We ran EAM (force field) on Ta5Cu (space group #12) (remark: doubtful: it relaxed to a cell whose proportions differ from the given one's by over 8%) and found that its lowest optical phonon at the zone centre (negative if imaginary) is 62.67 cm⁻¹.